Calculated properties

With DFT-r2SCAN, we obtain for an O atom (bonded to 2 In and 1 Ga; 3.34 Å from the defect) at interstitial H (charge +1; as a hydroxyl; nearest metals Ga at 2.5 Å, In at 2.7 Å, In at 2.8 Å, Ga at 3.1 Å and In at 3.1 Å) in amorphous InGaZnO4 (remark: not checked against measurements; a learned potential made the glass; without the cell's charged background, about 0.2 eV higher per unit of positive charge; with the core hole its sign may differ) a ΔE_B(O 1s, initial state) with respect to the pristine-film O average of -0.15 eV and an initial-state ΔBE(O 1s) vs. the same atom without the defect of 0.01 eV.

With PBEsol on HSE06 geometries, we obtain for the Au–N complex (Au_{Si}–N_{Si}) in silicon (charge 0, spin 1, about C3v symmetry, nucleus: Si with 4 Si at 2.36 Å, 5.9 Å from the atom with the most spin, mean of 3 alike) (remark: the ground state is unsure; the isotropic part lacks core polarization) a ²⁹Si isotropic hyperfine coupling constant of -5.43 MHz and an anisotropic ²⁹Si hyperfine constant b (A∥ = a + 2b) of -1.42 MHz.

With optB88-vdW//rev-vdW-DF2, we obtain for the reaction Mo(N(CH3)2)(NH3)* → Mo(N(CH3)2)* + NH3* on Mo/N-terminated β-Mo2N(001) (remark: this method puts whole depositions too far uphill; the program warned about an electronic state) a reaction energy with each species adsorbed separately of 0.07 eV.

Calculations on the reaction Ta(NMe2)5 → C10H29N5Ta* + H* (by C-H scission, with the H going to the surface's N; Ta(NMe2)5 = pentakis(dimethylamido)tantalum) on clean TiN(100) surface (1.16 nm² cell, gas at 10 Pa) with transition-state theory on optB88-vdW//r²SCAN+rVV10 (remark: r2SCAN+rVV10 missed its lab check on sticking probabilities; crowded by its periodic images; the product can fall back, so it assumes a further step that takes 1 s; with estimated vibrations) yield a log10 of the site-normalised net rate (s⁻¹) at 150 °C, parallel reactions not considered of -7.6, a log10 of the site-normalised net rate (s⁻¹) at 250 °C, parallel reactions not considered of -9.3, a log10 of the site-normalised net rate (s⁻¹) at 350 °C, parallel reactions not considered of -10.7 and a log10 of the site-normalised net rate (s⁻¹) at 450 °C, parallel reactions not considered of -11.7.

With RPBE ΔSCF on r²SCAN+rVV10 geometries, we obtain for a Cl atom (bonded to Al, and to Mo of the surface) of intact adsorbed AlMe2Cl on clean Mo(110) (coverage 0.89 per nm²) (remark: its lab check passed, but had no case like this; at best metastable, as a reacted form is lower) an E_B(Cl 2p3/2) (E_F = 0, calibrated to one experimental line) of 199.02 eV.

Calculations on AlCp adsorbed on Al-terminated γ-TiAl(110) with rev-vdW-DF2 yield a ΔE_ZPE,ads of 0.03 eV, a sum of net atomic Bader charges over the adsorbate of -0.03 e, a change in work function due to adsorption of one adsorbate per 1.37 nm² of -0.43 eV and a highest-frequency harmonic mode of the adsorbate of 3151 cm^-1.

With DD-r²SCAN, we obtain for substitutional P on the Si site in zircon-type hafnium silicate (net spin 1 μB at charge 0 and 0 μB at charge -1) (remark: one charge is never the lowest (negative U); it has rearranged away from the named sites; one vibration describes it poorly; such barriers missed their lab check, and real ones can be far lower) a classical electron-capture energy barrier from the crossing of the configuration-coordinate curves, initial charge 0 of 0.13 eV, a Marcus barrier for electron capture in charge state 0 of 0.00 eV, a classical hole-capture energy barrier from the crossing of the configuration-coordinate curves, initial charge -1 of 2.38 eV and a hole capture barrier from Marcus theory (initial charge state -1) of 0.71 eV.

With CCSD(T)//ωB97X-D3(BJ), we obtain for the gas-phase dissociative electron attachment e⁻ + SnH2Me → SnH2⁻ + CH3 (remark: not checked against measurements) a 0 K thermochemical threshold energy of 0.52 eV.

With HSE06 on r²SCAN+rVV10 geometries, we obtain for a free-standing HfO2 slab (parent phase: tetragonal P42/nmc, orientation: (001), cation layers: 6) (indexed on a 3.6 × 3.6 × 5.2 Å cell, with 2 H2O taken up on each face per 25 Å² cell) (remark: not checked against measurements) a polymorph energy of the bulk from which the slab was cut, measured from the monoclinic (P21/c) bulk of 154.7 meV per cation.

With rev-vdW-DF2//r²SCAN+rVV10, we obtain for tetrakis(tert-butoxo)hafnium adsorbed on a full inhibitor layer of bis(dimethylamino)dimethylsilane (bound by SiMe2(NMe2)2 + H* → SiC4H12N* + C2H7N; 2.1 per nm²), less one molecule per cell, on a-SiO2 slab with 4.1 surface OH per nm² (1.45 nm² cell) (remark: not checked against measurements; crowded by its periodic images; one patch of a glass that a learned potential made; the reference layer relaxed to a lower form; the slab has a lower form) an energy change on adsorption of the intact molecule (negative if bound) of -0.90 eV.

With LAK ΔSCF on r²SCAN geometries, we obtain for an O atom (neighbours In at 2.05 Å (which has 6 O), In at 2.10 Å (5 O), In at 2.19 Å (6 O), In at 2.28 Å (5 O)) in amorphous In-Ga-Zn oxide (In:Ga:Zn = 1:2:1) (defect-free, quenched sample 3) (remark: not checked against measurements; a learned potential made the glass) an O 1s core-level binding energy shift relative to the O average in the defect-free film of -0.23 eV.

Calculations on the aqueous cleavage of the Si-N bond of Si(OH)3-NH2 (a cluster model of silicon nitride) by HF with acetic acid (3 further explicit waters, etchant at 1 mol/L, its parts already together, associative path) with LC-ωPBE-D3(BJ)/SMD//B3LYP-D4 (remark: this method missed its lab check; ωB97M-V's Si-N barriers are far below those from measured etch rates) yield an activation free energy at 25 °C (largest rise from the reactants or any earlier minimum) of 19.5 kJ/mol and a log10 of the Eyring rate constant per bond (s⁻¹) at 25 °C and 1 M preassociated etchant of 9.4.

Calculations on the gas-phase insertion SiH(CH3)3 + SiH2 → CH3Si(CH3)2SiH3 with transition-state theory with Eckart tunneling on CCSD(T)//ωB97X-D3(BJ) (remark: the same calculation in ωB97M-V missed its lab check on rates; in ωB97M-V at 300 °C it's limited by collisions, so only an upper bound; a lower saddle may exist; overstated, as the saddle lies below the reactants; may be far slower at low pressure) yield a log10 of the high-pressure-limit rate constant (cm³ molecule⁻¹ s⁻¹) at 100 °C of -9.3, a log10 of the high-pressure-limit rate constant (cm³ molecule⁻¹ s⁻¹) at 200 °C of -9.3, a log10 of the high-pressure-limit rate constant (cm³ molecule⁻¹ s⁻¹) at 300 °C of -9.4 and a log10 of the high-pressure-limit rate constant (cm³ molecule⁻¹ s⁻¹) at 400 °C of -9.6.

With rev-vdW-DF2, we obtain for the dissociation of adsorbed CH3CH2CH2CH2 into adsorbed CH3CH2CH2CH and adsorbed H on the Ru/Si-terminated (110) surface of CsCl-type RuSi (remark: not checked against measurements) a reaction energy with each species adsorbed separately of 0.47 eV.

With DFT-r2SCAN, we obtain for an O atom (bonded to 2 In and 1 Ga; 1.57 Å from the defect) at interstitial H (charge -1; as a hydroxyl; nearest metals Zn at 2.5 Å, Zn at 2.6 Å, Zn at 2.6 Å, In at 2.9 Å and In at 2.9 Å) in amorphous InGaZnO_x (In/Ga/Zn molar ratio 5/1/3) (remark: not checked against measurements; a learned potential made the glass; metals trap two of the electrons, and in HSE06 such forms are almost never as stable as charge +1; includes a lasting rearrangement of the glass; without the cell's charged background, about 0.2 eV higher per unit of positive charge; with the core hole its sign may differ) a ΔE_B(O 1s, initial state) with respect to the pristine-film O average of -0.20 eV and an initial-state ΔBE(O 1s) vs. the same atom without the defect of 0.04 eV.

Calculations on vacant O site in amorphous In–Ga–Zn oxide (In:Ga:Zn = 4:1:1) (174-atom sample no. 2, Fermi level at the conduction band minimum, against ½O2) with DFT-HSE06 (remark: a learned potential made the glass; not checked against measurements) yield a ΔE_f of the most stable configuration among the sites, q = 0 of 2.36 eV.

With transition-state theory on ωB97M(2)//PBE0-D3(BJ) with Lindemann falloff, we obtain for the gas-phase reaction Ni(acac)2 → Ni(acac)(CH3) + CH3C(O)CHCO (acac: acetylacetonate) (remark: the same calculation in ωB97M-V missed its lab check on main-group rates; the saddle lies below the separated products; a ground state's spin is unsure; a bond opens before this saddle, over an unknown barrier; the products need a change of spin) an upper-limit log10 k (k in s⁻¹) at 300 °C with 100 Pa of N2 as bath gas of -6.2.

Calculations on an isolated pair of neutral N and Br atoms (lowest electronic state found, head-on collision, by centre-of-mass energy) with scalar-relativistic CCSD(T) (remark: not checked against measurements; less sure, as one determinant describes the pair poorly) yield a minimum internuclear distance at a collision energy of 1000 eV of 0.3987 angstrom and a minimum internuclear distance at a collision energy of 3000 eV of 0.2519 angstrom.

With r²SCAN+rVV10, we obtain for HfCl4 adsorbed on a full inhibitor layer of bis(dimethylamino)dimethylsilane (bound by SiMe2(NMe2)2 → SiC4H12N* + C2H6N*; 1.3 per nm²) on clean W(110) (1.48 nm² cell) (remark: it binds more strongly between the inhibitors) a closest Hf···H contact, Hf of the molecule to H of an inhibitor of 2.96 angstrom, a Δz of the precursor's Hf from the undisturbed layer's top heavy atom, positive above it of 2.7 angstrom and a q_Bader of the adsorbed molecule of -0.02 e.

With DFT-r2SCAN, we obtain for a free-standing (112) slab, 0.44 nm thick, of niobium phosphide [I4_1md, #109] (4 atomic layers, unlike faces with the top one Nb-terminated) (remark: not checked against measurements) a per-atom excess energy E_exc vs. bulk (0 K) of 0.869 eV/atom and an excess energy per unit nominal surface area at 0 K of 1.89 J m⁻².

Calculations on the vacancy–H complex (V_{B}–H_{i}) in h-boron nitride [P6_3/mmc, #194] (at the measured lattice, charge -1, spin 1/2, about C2v symmetry, nucleus: H with 1 N at 1.02 Å, part of the defect, 1.87 Å from the atom with the most spin) with DD-PBE0 on HSE06 geometries yield a ¹H isotropic hyperfine coupling constant of 0.96 MHz, an electron–nuclear dipolar coupling A_dip of ¹H (A∥ = A_iso + 2A_dip) of -7.82 MHz and a Voronoi spin population of the atom of 0.021 electrons.

Calculations on a full inhibitor layer of trimethoxy(propyl)silane (bound by Si(nPr)(OMe)3 → SiC5H13O2* + CH3O*) on a-MoO3 surface (4.1 OH nm⁻²) representing the native oxide of molybdenum (1.46 nm² cell, 1.4 molecules per nm²) with r²SCAN+rVV10 (remark: not fully relaxed; one patch of a glass that a learned potential made; the reference surface relaxed to a lower form) yield a slab highest occupied molecular orbital (HOMO) energy, E − E_vac of -6.66 eV and a conduction-band edge of the slab with respect to the vacuum level of -4.34 eV.

With DD-r²SCAN, we obtain for antisite N on the O sublattice in sinoite (disilicon dinitride oxide) (in its lowest form at each charge) (remark: not checked against measurements) a relaxation volume in charge state 0 of 3.0 Å³.

Calculations on the gas-phase reaction Sn(allyl)2 → Sn(allyl) + allyl with ωB97M-V//PBE0-D3(BJ) (remark: not checked against measurements) yield a BDE_298 of 180.1 kJ/mol, a free energy change ΔG for the reaction at 298 K, 1 bar of 129 kJ/mol, a free energy change ΔG for the reaction at 500 K, 1 bar of 93 kJ/mol and a free energy change ΔG for the reaction at 700 K, 1 bar of 57 kJ/mol.